DFT results

Within DFT-LDA, the β-tungsten monoboride (1 0 0) surface (Cmcm) (slab thickness = 7.9 Å) is found to have a density of states within about 0.2 eV of the Fermi level of 0.530 states/eV per atom.
The (001) surface of MgZrSb (I4/mmm) (7.4 Å film) was studied in r2SCAN+SOC, where its density of states within about 0.2 eV of the Fermi level equals 0.517 states/eV per atom.
the Al₃Ni₅ (1 0 0) surface (Pbam) (slab thickness = 12.4 Å) was studied in HSE06 hybrid DFT, where its density of states within about 0.2 eV of the Fermi level equals 0.369 states/eV per atom.
A (100) slab of Cu₃Pd (~7 Å thick, outermost Cu replaced by Zn) was studied in r2SCAN meta-GGA, where its density of states within about 0.2 eV of the Fermi level equals 0.445 states/eV per atom.
The (110) surface of V5Sb4 (I4/m) (20.7 Å film) was studied in DFT-LDA, where its density of states within about 0.2 eV of the Fermi level equals 0.745 states/eV per atom.
Within HSE06 hybrid DFT, the BaInSnZn₂ (1 0 0) surface (P4/nmm) (slab thickness = 9.3 Å) (remark: doubtful) is found to have a density of states within about 0.2 eV of the Fermi level of 0.324 states/eV per atom.
Within vdW-DF3-opt1, the (100) surface of SrPdAuAs2 (P4/nmm) (8.9 Å film) is found to have a density of states within about 0.2 eV of the Fermi level of 0.413 states/eV per atom.
The (11-20) surface of Zr4RuAlC2 (P-6m2) (4.9 Å film) was studied in r2SCAN+SOC, where its density of states within about 0.2 eV of the Fermi level equals 0.807 states/eV per atom.
Hf₂Sn (I4/mmm) was studied in r2SCAN+rVV10, where its density of states within about 0.2 eV of the Fermi level equals 0.465 states/eV per atom and its mean Fermi velocity equals 3.519 10⁵ m/s.
the GeNi₄Si₃ (1 0 0) surface (Pmn2₁) (slab thickness = 8.3 Å) was studied in r2SCAN meta-GGA, where its density of states within about 0.2 eV of the Fermi level equals 0.392 states/eV per atom.
the Al₅GaLa₂ (0 1 0) surface (Amm2) (slab thickness = 13.2 Å) was studied in N12 (remark: doubtful), where its density of states within about 0.2 eV of the Fermi level equals 0.540 states/eV per atom.
Within v2-sregTM, the (110) surface of TaIrSi (Pnma) (4.9 Å film) is found to have a density of states within about 0.2 eV of the Fermi level of 0.541 states/eV per atom.
Within r2SCAN+SOC, CaGePtSi₂ (I4mm) is found to have a density of states within about 0.2 eV of the Fermi level of 0.250 states/eV per atom.
In experiments on Fe (γ, Fm-3m), the ordered moment is 0.7 μB (for Fe, neutron diffraction). Fe (Fm-3m) was studied in DFT (PBEsol) (remark: doubtful), where its density of states within about 0.2 eV of the Fermi level equals 1.623 states/eV per atom, its mean Fermi velocity equals 3.741 10⁵ m/s and its largest spin moment on one atom equals 0.056 μB.
HfTiTe4 (P2/m) was studied in HSE06+D3(BJ), where its density of states within about 0.2 eV of the Fermi level equals 0.208 states/eV per atom.
Within v2-sregTM, the CrNi₄ (0 0 1) surface (I4/m) (slab thickness = 5.2 Å) is found to have a density of states within about 0.2 eV of the Fermi level of 1.538 states/eV per atom, a spin polarisation near the Fermi level of -3.54 % and a largest spin moment on one atom of 3.423 μB.
Within v2-sregTM, the (110) surface of TiWN (I41md) (4.5 Å film) is found to have a density of states within about 0.2 eV of the Fermi level of 0.904 states/eV per atom.
the BaCu₂Mg (112̄0) surface (R3̄m) (slab thickness = 9.0 Å) was studied in r2SCAN+SOC, where its density of states within about 0.2 eV of the Fermi level equals 0.555 states/eV per atom.
A (001) film of CdSn4Se5 (about 15 Å thick ({100} on the underlying cubic axes), with S for the outermost Se) was studied in DFT-LDA, where its density of states within about 0.2 eV of the Fermi level equals 0.151 states/eV per atom.
HfS₂Se₂Ta (Cm) was studied in r2SCAN+rVV10, where its density of states within about 0.2 eV of the Fermi level equals 0.346 states/eV per atom.
LaSn (Cmcm) was studied in TM, where its density of states within about 0.2 eV of the Fermi level equals 0.769 states/eV per atom and its mean Fermi velocity equals 3.332 10⁵ m/s.
Within HSE06 hybrid DFT, AlIrNiY₂ (Imm2) is found to have a density of states within about 0.2 eV of the Fermi level of 0.556 states/eV per atom.
A (110) slab of AgCu₃ (approx. thickness: 8 Å, orientation: {100} (parent cubic basis), substitution: In for outermost Ag) was studied in HSE06 hybrid DFT, where its density of states within about 0.2 eV of the Fermi level equals 0.294 states/eV per atom.
Within HSE06 hybrid DFT, the AlMg₂Pd₄Y (101̄0) surface (R3̄m) (slab thickness = 5.2 Å) is found to have a density of states within about 0.2 eV of the Fermi level of 0.365 states/eV per atom.